formula & space group & system & theory & Bader charge of one Al atom 3.4 Å from the defect center [e] \\
\hline
alpha-Al2O3 & R-3c & vacancy of Al next to a vacancy of O, charge -1 & r²SCAN & 2.51 \\